Calculated properties

crystal  system  functional  remark  thermodynamic threshold (T = 0 K) [eV]
polar dissociation of an isolated HCOOH molecule to HOCH⁺ and O⁻ by electron impact  parent molecule: formic acid  CCSD(T)//ωB97X-D3(BJ)  not checked against measurements  14.96
electron-attachment-induced cleavage of vapor-phase PH2Cl into neutral PH2 and the atomic chlorine anion  -  CCSD(T)//ωB97X-D3(BJ)  not checked against measurements  -0.28
gas-phase dissociative ionization e⁻ + SiH2(OMe2) → SiH2 + Me2O⁺ + 2 e⁻  -  ωB97M-V//ωB97X-D3(BJ)  not checked against measurements  10.56
gas-phase dissociative electron attachment e⁻ + Te(OH)(OMe) → Te(OH)⁻ + OCH3  -  B2GP-PLYP-D3(BJ)//ωB97X-D3(BJ)  not checked against measurements  0.62
the gas-phase dissociative electron attachment e⁻ + ZnMe(OH) → Zn(OH)⁻ + CH3  -  B2GP-PLYP-D3(BJ)//ωB97X-D3(BJ)  not checked against measurements  1.66
gas-phase dissociative ionization e⁻ + SnMe2 → SnMe⁺ + CH3 + 2 e⁻  -  r²SCAN-D4//ωB97X-D3(BJ)  not checked against measurements  9.03
the gas-phase dissociative electron attachment e⁻ + BH3(PH3) → BH2(PH3) + H⁻  -  B2GP-PLYP-D3(BJ)//ωB97X-D3(BJ)  not checked against measurements  3.33
electron-attachment-induced cleavage of vapor-phase CoOCl into neutral CoCl and the atomic oxygen anion  -  ωB97M-V//ωB97X-D3(BJ)  not checked against measurements; unsure, as CCSD(T) disagrees  2.39
gas-phase dissociative ionization e⁻ + BCl(NEt2) → BCl + NEt2⁺ (rearranged) + 2 e⁻  -  PBE0-D3(BJ)//ωB97X-D3(BJ)  not checked against measurements  9.01
gas-phase Lu(OH)⁺ production via e⁻ + Lu(OH)2 → Lu(OH)⁺ + OH + 2e⁻  -  CCSD(T)//ωB97X-D3(BJ)  not checked against measurements  11.09
the gas-phase dissociative ionization e⁻ + PbF3 → PbF2 + F⁺ + 2 e⁻  -  PBE0-D3(BJ)//ωB97X-D3(BJ)  not checked against measurements  18.90
the gas-phase dissociative ionization e⁻ + Si(O)HMe → SiHMe⁺ + O + 2 e⁻  -  B2GP-PLYP-D3(BJ)//ωB97X-D3(BJ)  not checked against measurements  14.68
gas-phase ion-pair formation e⁻ + MoOCl(NEt2) → MoOCl⁻ + NEt2⁺ (rearranged) + e⁻  -  ωB97M-V//ωB97X-D3(BJ)  not checked against measurements; a ground state's spin is unsure  6.90
gas-phase electron-impact dissociative ionization Cu(O2CH)2 + e⁻ → O2CH⁺ (rearranged) + Cu(O2CH) + 2e⁻  -  B2GP-PLYP-D3(BJ)//ωB97X-D3(BJ)  not checked against measurements  10.48
gas-phase dissociative electron attachment e⁻ + TiCp2 → TiCp + Cp⁻  -  PBE0-D3(BJ)//ωB97X-D3(BJ)  not checked against measurements; a ground state's spin is unsure  3.00
CHI⁻ formation by electron attachment to gas-phase CH2I with loss of a neutral hydrogen atom  -  CCSD(T)//ωB97X-D3(BJ)  not checked against measurements  2.68